Calculated properties

At the r2SCAN+D3(BJ) level, AsBa2P3SrTl2 (Cm, No. 8) shows a formation energy of -0.83 eV/atom.
According to r²SCAN, Bi2K2Pb (Ibam, No. 72) has a formation energy of -0.31 eV/atom.